Relaxed structures from a DFT study of Au on Si's site in SiC (F-43m)

They can include metastable forms and reference structures, such as a clean host or a free molecule. Learned potentials proposed many of the starting structures, and made any amorphous part.

A periodic cell (AuC128Si127, net moment 3 μB), relaxed in HSE06:
256
Lattice="-8.6976 8.6976 8.6976 8.6976 -8.6976 8.6976 8.6976 8.6976 -8.6976" pbc="T T T"
C 7.473 7.474 -7.474
Si 8.703 6.496 -6.496
Si 6.495 8.704 -6.496
C 7.606 5.413 -5.413
C 5.413 7.607 -5.413
Si 4.348 4.348 -4.348
Si 8.698 4.337 -4.337
Si 6.519 6.52 -4.343
Si 4.337 8.699 -4.337
C 3.261 3.262 -3.262
C 7.61 3.254 -3.254
C 11.955 3.264 -3.264
C 5.433 5.434 -3.257
C 9.784 5.435 -3.259
C 3.254 7.611 -3.254
C 7.609 7.61 -3.262
C 5.434 9.785 -3.259
C 3.263 11.955 -3.264
Si 4.353 2.177 -2.176
Si 8.698 2.171 -2.17
Si 13.04 2.178 -2.178
Si 6.524 4.348 -2.173
Si 10.87 4.35 -2.173
Si 2.176 4.353 -2.176
Si 4.347 6.525 -2.173
Si 8.697 6.523 -2.174
Si 2.17 8.698 -2.17
Si 6.523 8.698 -2.174
Si 4.349 10.871 -2.173
Si 2.177 13.041 -2.178
C 3.266 1.089 -1.089
C 7.609 1.085 -1.085
C 11.959 1.088 -1.087
C 1.089 3.266 -1.089
C 5.438 3.263 -1.087
C 9.784 3.261 -1.086
C 3.262 5.438 -1.087
C 7.611 5.437 -1.087
C 1.085 7.61 -1.085
C 5.436 7.611 -1.087
C 3.26 9.785 -1.086
C 1.087 11.96 -1.087
Au 0 0 0
Si 4.349 0 0
Si 8.697 0 0
Si 13.045 0 0
Si 2.201 2.202 -0.006
Si 6.522 2.174 0
Si 10.872 2.174 0
Si -0.001 4.35 0
Si 8.697 4.349 0
Si 4.36 4.36 -0.001
Si 2.174 6.523 0
Si 6.526 6.527 0
Si -0.001 8.698 0
Si 4.348 8.698 0
Si 2.174 10.872 0
Si -0.001 13.046 0
C 3.266 -1.089 1.09
C 7.609 -1.085 1.086
C 11.959 -1.088 1.088
C 5.435 1.088 1.088
C 9.785 1.085 1.086
C 14.128 1.089 1.09
C -1.09 3.266 1.09
C 3.284 3.284 1.091
C 7.61 3.261 1.086
C 11.957 3.263 1.087
C 1.087 5.435 1.088
C 5.443 5.443 1.087
C 9.783 5.437 1.088
C -1.086 7.61 1.086
C 3.26 7.61 1.087
C 7.612 7.612 1.088
C 1.085 9.785 1.086
C 5.436 9.784 1.088
C -1.088 11.96 1.088
C 3.262 11.957 1.087
C 1.089 14.129 1.09
C 1.223 1.224 1.224
Si 4.353 -2.177 2.177
Si 8.698 -2.171 2.171
Si 13.04 -2.178 2.178
Si 2.201 -0.006 2.202
Si 6.522 0 2.174
Si 10.872 0 2.174
Si -0.007 2.202 2.202
Si 4.354 2.178 2.178
Si 8.697 2.171 2.171
Si 13.041 2.177 2.177
Si 6.524 4.35 2.173
Si 10.87 4.348 2.173
Si -2.177 4.353 2.177
Si 2.177 4.354 2.178
Si -0.001 6.523 2.174
Si 4.349 6.524 2.173
Si 8.697 6.523 2.175
Si -2.171 8.698 2.171
Si 2.17 8.697 2.171
Si 6.523 8.698 2.175
Si -0.001 10.872 2.174
Si 4.347 10.871 2.173
Si -2.178 13.041 2.178
Si 2.176 13.042 2.177
C 3.261 -3.262 3.262
C 7.61 -3.255 3.255
C 11.955 -3.264 3.264
C 1.089 -1.089 3.267
C 5.438 -1.087 3.263
C 9.784 -1.086 3.261
C -1.09 1.089 3.267
C 3.284 1.091 3.284
C 7.61 1.086 3.261
C 11.957 1.087 3.263
C -3.263 3.262 3.262
C 1.09 3.284 3.284
C 5.439 3.264 3.264
C 9.784 3.254 3.255
C -1.088 5.438 3.263
C 3.263 5.44 3.264
C 7.61 5.435 3.26
C -3.255 7.611 3.255
C 1.086 7.61 3.261
C 5.434 7.61 3.26
C -1.087 9.785 3.261
C 3.254 9.784 3.255
C -3.264 11.955 3.264
C 1.087 11.957 3.263
Si 4.348 -4.348 4.349
Si 8.698 -4.337 4.337
Si 6.524 -2.173 4.348
Si -0.001 0 4.35
Si 8.697 0 4.349
Si 10.87 2.173 4.348
Si -4.349 4.348 4.349
Si 4.349 4.349 4.35
Si 8.696 4.337 4.337
Si -2.174 6.525 4.348
Si 6.52 6.521 4.345
Si -4.338 8.699 4.337
Si -0.001 8.698 4.349
Si 4.337 8.697 4.338
Si 2.173 10.871 4.348
Si 2.176 -2.177 4.353
Si 10.87 -2.173 4.35
Si 4.36 -0.001 4.361
Si -2.177 2.177 4.353
Si 2.177 2.178 4.355
Si 6.524 2.173 4.35
Si -0.002 4.36 4.361
Si 2.172 6.524 4.35
Si -2.174 10.871 4.35
C 7.606 -5.413 5.414
C 5.433 -3.258 5.434
C 9.784 -3.259 5.435
C 3.262 -1.087 5.438
C 7.611 -1.087 5.437
C 1.087 1.088 5.436
C 5.443 1.087 5.443
C 9.783 1.087 5.437
C -1.088 3.263 5.438
C 3.263 3.264 5.44
C 7.61 3.259 5.435
C -3.258 5.434 5.434
C 1.086 5.443 5.443
C 5.435 5.436 5.436
C 9.788 5.413 5.414
C -5.414 7.607 5.414
C -1.088 7.611 5.437
C 3.259 7.61 5.435
C 7.608 7.608 5.432
C -3.26 9.785 5.435
C 1.087 9.784 5.437
C 5.413 9.788 5.414
Si 8.703 -6.496 6.496
Si 6.519 -4.343 6.52
Si 4.347 -2.173 6.525
Si 8.697 -2.175 6.524
Si 2.174 0 6.523
Si 6.526 0 6.527
Si -0.001 2.174 6.523
Si 4.349 2.173 6.525
Si 8.697 2.175 6.524
Si -2.174 4.348 6.525
Si 2.173 4.35 6.525
Si 6.52 4.344 6.521
Si -4.344 6.52 6.52
Si -0.001 6.527 6.527
Si 4.344 6.521 6.521
Si 8.691 6.496 6.496
Si -6.496 8.704 6.496
Si -2.175 8.698 6.524
Si 2.174 8.698 6.524
Si 6.495 8.691 6.496
C 7.473 -7.474 7.474
C -7.474 7.474 7.474
C 5.413 -5.413 7.607
C 3.254 -3.255 7.611
C 7.609 -3.262 7.61
C 1.085 -1.085 7.61
C 5.436 -1.087 7.612
C -1.086 1.085 7.61
C 3.26 1.086 7.611
C 7.612 1.088 7.612
C -3.255 3.254 7.611
C 1.086 3.261 7.61
C 5.434 3.259 7.611
C -5.414 5.413 7.607
C -1.088 5.437 7.612
C 3.259 5.435 7.611
C 7.608 5.431 7.608
C -3.263 7.61 7.61
C 1.087 7.612 7.612
C 5.431 7.608 7.608
Si 6.495 -6.496 8.704
Si 4.337 -4.337 8.699
Si 2.17 -2.171 8.698
Si 6.523 -2.175 8.698
Si -0.001 0 8.698
Si 4.348 0 8.698
Si -2.171 2.171 8.698
Si 2.17 2.171 8.697
Si 6.523 2.175 8.698
Si -4.338 4.337 8.699
Si -0.001 4.349 8.698
Si 4.337 4.337 8.697
Si -6.496 6.496 8.704
Si -2.175 6.523 8.698
Si 2.174 6.523 8.698
Si 6.495 6.496 8.692
C 5.434 -3.259 9.785
C 3.26 -1.086 9.785
C 1.085 1.085 9.786
C 5.436 1.087 9.784
C -1.087 3.261 9.785
C 3.254 3.255 9.785
C -3.26 5.435 9.785
C 1.087 5.437 9.784
C 5.413 5.413 9.789
Si 4.349 -2.173 10.871
Si 2.174 0 10.873
Si -0.001 2.174 10.873
Si 4.347 2.173 10.871
Si -2.174 4.35 10.871
Si 2.173 4.348 10.871
C 3.263 -3.264 11.955
C 1.087 -1.088 11.96
C -1.088 1.088 11.96
C 3.262 1.087 11.957
C -3.264 3.264 11.956
C 1.087 3.263 11.957
Si 2.177 -2.178 13.041
Si -0.001 0 13.046
Si -2.178 2.178 13.041
Si 2.176 2.177 13.042
C 1.089 1.089 14.129

A periodic cell (AuC128Si127, charge -1), relaxed in r2SCAN:
256
Lattice="-8.7134 8.7134 8.7134 8.7134 -8.7134 8.7134 8.7134 8.7134 -8.7134" pbc="T T T"
C 7.497 7.497 -7.447
Si 8.71 6.522 -6.499
Si 6.521 8.71 -6.499
C 7.623 5.416 -5.411
C 5.416 7.624 -5.411
Si 4.354 4.355 -4.354
Si 8.712 4.343 -4.341
Si 6.53 6.53 -4.349
Si 4.343 8.712 -4.341
C 7.624 3.256 -3.255
C 11.977 3.269 -3.27
C 5.441 5.441 -3.26
C 9.803 5.441 -3.259
C 3.256 7.624 -3.255
C 7.622 7.622 -3.261
C 5.441 9.803 -3.259
C 3.269 11.978 -3.27
Si 8.713 2.172 -2.173
Si 6.532 4.352 -2.175
Si 10.892 4.355 -2.176
Si 4.351 6.533 -2.175
Si 8.712 6.533 -2.177
Si 2.172 8.713 -2.173
Si 6.533 8.713 -2.177
Si 4.355 10.892 -2.176
C 7.622 1.085 -1.087
C 5.443 3.265 -1.088
C 9.804 3.263 -1.087
C 3.265 5.443 -1.088
C 7.623 5.443 -1.087
C 1.085 7.622 -1.087
C 5.443 7.624 -1.087
C 3.263 9.804 -1.087
Au 0 0 0
Si 4.345 0 0
Si 8.713 0 0
Si 13.081 0 0
Si 2.178 2.178 0.01
Si 6.53 2.175 0
Si 10.896 2.175 0
Si 0 4.346 0
Si 4.359 4.359 0.002
Si 8.713 4.353 0
Si 2.175 6.53 0
Si 6.535 6.536 0
Si 0 8.713 0
Si 4.353 8.713 0
Si 2.175 10.896 0
Si 0 13.081 0
C 3.261 -1.086 1.093
C 7.622 -1.086 1.087
C 11.985 -1.089 1.09
C 5.441 1.088 1.09
C 9.804 1.085 1.087
C 14.165 1.086 1.093
C -1.086 3.262 1.093
C 3.281 3.282 1.094
C 7.622 3.263 1.087
C 11.983 3.265 1.088
C 1.088 5.442 1.09
C 5.448 5.449 1.087
C 9.803 5.443 1.088
C -1.086 7.622 1.087
C 3.263 7.622 1.087
C 7.624 7.625 1.088
C 1.085 9.804 1.087
C 5.443 9.803 1.088
C -1.089 11.985 1.09
C 3.265 11.983 1.088
C 1.086 14.165 1.093
C 1.215 1.216 1.266
Si 4.351 -2.175 2.177
Si 8.713 -2.172 2.173
Si 13.07 -2.178 2.186
Si 2.191 0.003 2.215
Si 6.53 0 2.178
Si 10.896 -0.001 2.178
Si 0.002 2.192 2.215
Si 4.356 2.178 2.186
Si 8.713 2.172 2.173
Si 13.075 2.174 2.177
Si -2.175 4.351 2.177
Si 2.177 4.356 2.186
Si 6.534 4.355 2.176
Si 10.894 4.352 2.175
Si 0 6.531 2.178
Si 4.355 6.534 2.176
Si 8.714 6.533 2.177
Si -2.173 8.713 2.173
Si 2.172 8.713 2.173
Si 6.533 8.714 2.177
Si -0.001 10.896 2.178
Si 4.351 10.894 2.175
Si -2.178 13.071 2.186
Si 2.174 13.076 2.177
C 3.265 -3.266 3.269
C 7.624 -3.257 3.255
C 11.977 -3.269 3.27
C 1.093 -1.094 3.291
C 5.446 -1.089 3.269
C 9.803 -1.088 3.267
C -1.094 1.093 3.291
C 3.296 1.089 3.302
C 7.623 1.088 3.267
C 11.98 1.089 3.269
C -3.266 3.266 3.269
C 1.089 3.296 3.302
C 5.449 3.269 3.27
C 9.802 3.256 3.255
C -1.089 5.446 3.269
C 3.269 5.449 3.27
C 7.623 5.441 3.259
C -3.257 7.624 3.255
C 1.087 7.623 3.267
C 5.441 7.623 3.259
C -1.088 9.804 3.267
C 3.256 9.802 3.255
C -3.27 11.978 3.27
C 1.089 11.981 3.269
Si 8.714 4.343 4.341
Si 6.534 6.534 4.347
Si 4.343 8.714 4.341
Si 4.354 -4.355 4.354
Si 2.179 -2.18 4.366
Si 6.534 -2.177 4.354
Si 10.89 -2.179 4.36
Si 0 0 4.364
Si 4.369 0.001 4.373
Si 8.713 0 4.357
Si -2.18 2.179 4.366
Si 2.182 2.183 4.364
Si 6.536 2.178 4.36
Si 10.892 2.177 4.354
Si -4.355 4.355 4.354
Si 0 4.37 4.373
Si 4.358 4.358 4.359
Si -2.178 6.535 4.354
Si 2.178 6.536 4.36
Si 0 8.713 4.357
Si -2.179 10.89 4.36
Si 2.177 10.892 4.354
C 5.444 -3.265 5.443
C 9.802 -3.268 5.444
C 7.625 -1.09 5.446
C 9.801 1.09 5.446
C 7.624 3.267 5.444
C -3.265 5.444 5.443
C 5.447 5.447 5.444
C 9.803 5.417 5.411
C -1.091 7.625 5.446
C 3.267 7.624 5.444
C 7.62 7.62 5.423
C -3.268 9.802 5.444
C 1.09 9.801 5.446
C 5.417 9.803 5.411
C 3.272 -1.09 5.454
C 1.091 1.091 5.452
C 5.456 1.089 5.458
C -1.091 3.272 5.454
C 3.272 3.272 5.454
C 1.089 5.457 5.458
Si 6.535 -4.358 6.528
Si 10.888 -4.362 6.537
Si 4.358 -2.179 6.538
Si 8.713 -2.183 6.535
Si 2.18 0 6.537
Si 6.541 0 6.541
Si 0 2.18 6.537
Si 4.361 2.18 6.539
Si 8.713 2.182 6.535
Si -2.18 4.358 6.538
Si 2.18 4.361 6.539
Si 6.538 4.362 6.537
Si 10.891 4.357 6.528
Si -4.358 6.535 6.528
Si -0.001 6.541 6.541
Si 4.362 6.539 6.537
Si 8.716 6.522 6.499
Si -2.183 8.713 6.535
Si 2.182 8.714 6.535
Si 6.521 8.716 6.499
Si -4.363 10.888 6.537
Si 4.357 10.891 6.528
C 9.799 -5.452 7.62
C 5.431 -5.432 7.619
C 3.264 -3.265 7.626
C 7.625 -3.272 7.623
C 1.088 -1.089 7.626
C 5.449 -1.091 7.627
C -1.089 1.089 7.626
C 3.269 1.089 7.626
C 7.627 1.091 7.627
C -3.265 3.265 7.626
C 1.089 3.27 7.626
C 5.448 3.27 7.625
C 9.801 3.272 7.623
C -5.432 5.431 7.619
C -1.091 5.45 7.627
C 3.269 5.448 7.625
C 7.627 5.451 7.62
C -3.272 7.625 7.623
C 1.09 7.628 7.627
C 5.451 7.627 7.621
C -5.452 9.799 7.62
C 3.271 9.802 7.623
Si 6.535 -6.535 8.704
Si 4.354 -4.354 8.711
Si 2.177 -2.178 8.713
Si 6.538 -2.183 8.713
Si 0 0 8.713
Si 4.36 0 8.713
Si -2.178 2.178 8.713
Si 2.177 2.178 8.714
Si 6.538 2.183 8.714
Si -4.355 4.354 8.711
Si 0 4.36 8.713
Si 4.354 4.354 8.716
Si -6.536 6.535 8.703
Si -2.184 6.538 8.713
Si 2.183 6.538 8.714
Si 6.535 6.535 8.724
C 5.448 -3.27 9.802
C 3.269 -1.09 9.801
C 1.088 1.089 9.801
C 5.449 1.091 9.8
C -1.09 3.27 9.801
C 3.264 3.264 9.801
C -3.27 5.448 9.802
C 1.09 5.45 9.8
C 5.431 5.431 9.808
Si 4.361 -2.181 10.888
Si 2.18 -0.001 10.89
Si -0.001 2.18 10.89
Si 4.358 2.179 10.889
Si -2.181 4.361 10.888
Si 2.179 4.358 10.889
C 3.272 -3.272 11.973
C 1.091 -1.091 11.975
C -1.092 1.091 11.975
C 3.272 1.09 11.973
C -3.272 3.272 11.973
C 1.09 3.272 11.973
Si 2.183 -2.183 13.063
Si 0 0 13.063
Si 4.369 -0.001 13.054
Si -2.183 2.183 13.063
Si 2.179 2.179 13.061
Si -0.001 4.37 13.054
C 3.296 -1.09 14.124
C 1.093 1.093 14.136
C -1.09 3.297 14.125
C 3.265 3.266 14.157
Si 2.191 -0.003 15.212
Si -0.003 2.191 15.212
C 1.215 -1.216 16.16
C -1.216 1.215 16.161

A periodic cell (AuC128Si127, charge -1), relaxed in HSE06:
256
Lattice="-8.6976 8.6976 8.6976 8.6976 -8.6976 8.6976 8.6976 8.6976 -8.6976" pbc="T T T"
C 7.489 7.489 -7.434
Si 8.696 6.51 -6.484
Si 6.509 8.697 -6.484
C 7.611 5.407 -5.4
C 5.407 7.611 -5.4
Si 4.347 4.348 -4.347
Si 8.697 4.335 -4.331
Si 6.519 6.519 -4.341
Si 4.335 8.697 -4.331
C 11.957 3.262 -3.263
C 5.431 5.432 -3.254
C 9.786 5.431 -3.252
C 7.608 7.608 -3.254
C 5.43 9.787 -3.252
C 3.262 11.957 -3.263
C 7.61 3.25 -3.249
C 3.25 7.611 -3.249
Si 8.698 2.168 -2.168
Si 6.52 4.344 -2.17
Si 10.873 4.346 -2.171
Si 4.343 6.521 -2.17
Si 8.697 6.521 -2.172
Si 2.167 8.698 -2.168
Si 6.521 8.697 -2.172
Si 4.346 10.874 -2.171
C 7.608 1.083 -1.085
C 11.964 1.086 -1.088
C 5.433 3.259 -1.086
C 9.786 3.257 -1.084
C 3.258 5.433 -1.086
C 7.609 5.433 -1.085
C 5.433 7.61 -1.085
C 3.256 9.787 -1.084
Au -0.001 0 0
Si 4.336 0 0
Si 8.697 0 0
Si 13.058 0 0
Si 2.171 2.172 0.01
Si 6.517 2.171 0
Si 10.877 2.171 0
Si -0.001 4.337 0
Si 8.697 4.345 0
Si 4.35 4.35 0.002
Si 2.17 6.518 0
Si 6.523 6.524 0
Si -0.001 8.698 0
Si 4.344 8.698 0
Si 2.17 10.877 0
Si 0 13.058 0
C 3.255 -1.084 1.092
C 7.608 -1.083 1.085
C 11.964 -1.086 1.088
C 5.431 1.086 1.088
C 9.786 1.083 1.085
C 14.14 1.084 1.092
C -1.085 3.255 1.092
C 3.273 3.274 1.091
C 7.608 3.257 1.085
C 11.962 3.259 1.087
C 1.085 5.431 1.088
C 5.438 5.438 1.085
C 9.785 5.433 1.085
C -1.084 7.609 1.085
C 3.256 7.609 1.085
C 7.61 7.611 1.086
C 1.083 9.787 1.085
C 5.433 9.786 1.085
C -1.086 11.964 1.088
C 3.258 11.962 1.087
C 1.084 14.14 1.092
C 1.208 1.208 1.264
Si 4.342 -2.171 2.174
Si 8.698 -2.167 2.169
Si 13.048 -2.173 2.182
Si 2.187 0.001 2.214
Si 6.518 0 2.174
Si 10.876 0 2.175
Si 0.001 2.188 2.214
Si 4.346 2.173 2.182
Si 8.697 2.168 2.169
Si 13.052 2.171 2.174
Si -2.171 4.343 2.174
Si 2.172 4.346 2.182
Si 6.521 4.346 2.171
Si 10.874 4.344 2.171
Si 0 6.519 2.174
Si 4.346 6.521 2.171
Si 8.698 6.521 2.172
Si -2.168 8.698 2.169
Si 2.167 8.697 2.169
Si 6.521 8.698 2.172
Si -0.001 10.877 2.175
Si 4.343 10.875 2.171
Si -2.173 13.049 2.182
Si 2.17 13.053 2.174
C 7.61 -3.25 3.249
C 9.784 3.25 3.249
C -3.251 7.611 3.249
C 3.25 9.785 3.249
C 3.26 -3.26 3.265
C 11.957 -3.262 3.264
C 1.092 -1.092 3.288
C 5.435 -1.087 3.264
C 9.786 -1.086 3.261
C -1.092 1.092 3.288
C 3.29 1.087 3.298
C 7.609 1.086 3.261
C 11.959 1.087 3.264
C -3.261 3.261 3.265
C 1.086 3.291 3.298
C 5.438 3.262 3.264
C -1.088 5.436 3.264
C 3.262 5.438 3.264
C 7.608 5.43 3.252
C 1.085 7.609 3.261
C 5.43 7.609 3.252
C -1.086 9.786 3.261
C -3.263 11.957 3.264
C 1.087 11.959 3.264
Si 4.347 -4.348 4.347
Si 6.523 -2.174 4.346
Si 8.697 0 4.349
Si 10.872 2.174 4.346
Si -4.348 4.348 4.347
Si 8.697 4.335 4.332
Si -2.174 6.523 4.347
Si 6.521 6.521 4.337
Si 0 8.698 4.349
Si 4.335 8.698 4.332
Si 2.173 10.872 4.346
Si 2.176 -2.176 4.361
Si 10.871 -2.174 4.352
Si 0 0 4.358
Si 4.362 0 4.366
Si -2.177 2.177 4.361
Si 2.178 2.179 4.356
Si 6.523 2.175 4.352
Si 0 4.363 4.366
Si 4.349 4.35 4.351
Si 2.174 6.524 4.352
Si -2.175 10.871 4.352
C 5.435 -3.259 5.434
C 9.784 -3.262 5.434
C 3.267 -1.089 5.446
C 7.611 -1.089 5.437
C 1.089 1.089 5.444
C 5.447 1.087 5.449
C 9.783 1.089 5.437
C -1.089 3.267 5.446
C 3.265 3.266 5.444
C 7.61 3.262 5.434
C -3.26 5.435 5.434
C 1.086 5.448 5.449
C 5.437 5.437 5.433
C 9.784 5.407 5.4
C -1.089 7.612 5.437
C 3.261 7.61 5.434
C 7.605 7.606 5.41
C -3.262 9.785 5.434
C 1.088 9.783 5.437
C 5.406 9.784 5.4
Si 6.524 -4.351 6.516
Si 10.868 -4.355 6.524
Si 4.351 -2.176 6.527
Si 8.697 -2.179 6.524
Si 2.176 0.001 6.526
Si 6.53 0 6.529
Si 0 2.177 6.526
Si 4.353 2.177 6.527
Si 8.697 2.179 6.524
Si -2.177 4.352 6.527
Si 2.176 4.354 6.527
Si 6.526 4.355 6.524
Si 10.87 4.351 6.516
Si -4.352 6.525 6.516
Si -0.001 6.53 6.529
Si 4.355 6.527 6.524
Si 8.698 6.51 6.485
Si -2.18 8.697 6.524
Si 2.179 8.698 6.524
Si 6.509 8.699 6.484
Si -4.356 10.868 6.524
Si 4.351 10.871 6.516
C 5.423 -5.424 7.607
C 9.781 -5.443 7.607
C 3.259 -3.259 7.613
C 7.611 -3.266 7.61
C 1.086 -1.087 7.612
C 5.44 -1.089 7.613
C 9.78 -1.089 7.613
C -1.087 1.087 7.612
C 3.264 1.088 7.613
C 7.614 1.089 7.613
C -3.26 3.26 7.613
C 1.087 3.265 7.613
C 5.439 3.265 7.611
C 9.783 3.267 7.61
C -5.424 5.424 7.607
C -1.09 5.441 7.613
C 3.264 5.439 7.611
C 7.613 5.443 7.607
C -3.267 7.612 7.61
C 1.089 7.615 7.613
C 5.442 7.614 7.607
C -5.443 9.782 7.607
Si 6.525 -6.525 8.688
Si 4.347 -4.347 8.696
Si 2.174 -2.174 8.698
Si 6.527 -2.18 8.698
Si 0 0 8.698
Si 4.352 0 8.698
Si -2.175 2.174 8.698
Si 2.174 2.174 8.698
Si 6.527 2.18 8.698
Si -4.348 4.347 8.696
Si 4.347 4.348 8.7
Si 0 4.353 8.698
Si -6.526 6.526 8.688
Si -2.18 6.527 8.698
Si 2.179 6.527 8.698
Si 6.525 6.526 8.708
C 5.438 -3.264 9.784
C 3.264 -1.088 9.783
C 1.086 1.087 9.783
C 5.44 1.089 9.782
C -1.088 3.265 9.783
C 3.259 3.26 9.782
C -3.265 5.439 9.784
C 1.089 5.441 9.782
C 5.423 5.424 9.789
Si 4.353 -2.177 10.869
Si 2.176 0 10.87
Si -0.001 2.177 10.87
Si 4.351 2.176 10.869
Si -2.177 4.354 10.869
Si 2.176 4.352 10.869
C 3.267 1.089 11.95
C 1.088 3.267 11.95
C 3.265 -3.266 11.952
C 1.089 -1.089 11.952
C -1.09 1.089 11.952
C -3.266 3.266 11.952
Si 2.178 -2.178 13.039
Si -0.001 0 13.038
Si 4.362 0 13.03
Si -2.179 2.179 13.039
Si 2.176 2.177 13.035
Si -0.001 4.362 13.029
C 3.29 -1.087 14.098
C 1.092 1.092 14.108
C -1.087 3.291 14.098
C 3.26 3.26 14.131
Si 2.187 -0.001 15.182
Si -0.002 2.188 15.182
C 1.208 -1.208 16.132
C -1.209 1.209 16.132
